Computed values

Formula  Space group  System  Method  Result
ZrAg2In  P4mm  -  DFT (r2SCAN)  resistivity–mean free path product in the basal plane 12.67 10⁻¹⁶ Ω m²; ρ × λ parallel to the c axis 12.20 10⁻¹⁶ Ω m²
RhPdZnGe  P4mm  -  r2SCAN+D3(BJ)-ATM  resistivity–mean free path product in the basal plane 10.49 10⁻¹⁶ Ω m²; ρ × λ parallel to the c axis 20.32 10⁻¹⁶ Ω m²
Hf2NbAl  P4/mmm  -  DFT (r2SCAN)  resistivity–mean free path product in the basal plane 12.31 10⁻¹⁶ Ω m²; ρ × λ parallel to the c axis 7.699 10⁻¹⁶ Ω m²
ScZr2Al  I-4m2  -  optPBE-vdW  resistivity–mean free path product in the basal plane 24.36 10⁻¹⁶ Ω m²; ρ × λ parallel to the c axis 21.14 10⁻¹⁶ Ω m²
Ru2Ni  P-3m1  (0001) in-plane biaxial strain of +0.8%  DFT-PBEsol  resistivity–mean free path product in the basal plane 3.837 10⁻¹⁶ Ω m²; ρ × λ parallel to the c axis 6.110 10⁻¹⁶ Ω m²; strain energy per atom 3.230 meV per atom; avg. in-plane stress (+ = tension) 5.112 GPa
TaRu3  I4/mmm  -  DFT-PBEsol  resistivity–mean free path product in the basal plane 5.814 10⁻¹⁶ Ω m²; ρ × λ parallel to the c axis 5.667 10⁻¹⁶ Ω m²
Sr2CaLaIr  P4/mmm  -  DFT-PBEsol  resistivity–mean free path product in the basal plane 24.01 10⁻¹⁶ Ω m²; ρ × λ parallel to the c axis 28.86 10⁻¹⁶ Ω m²; Poisson's ratio νH in the Hill approximation 0.277; longitudinal wave speed cL in a polycrystal 3.498 km s⁻¹; polycrystalline transverse sound velocity 1.944 km s⁻¹; θD from elastic constants 190.5 K
ZrV  P4/nmm  -  DFT-PBEsol  resistivity–mean free path product in the basal plane 7.569 10⁻¹⁶ Ω m²; ρ × λ parallel to the c axis 15.93 10⁻¹⁶ Ω m²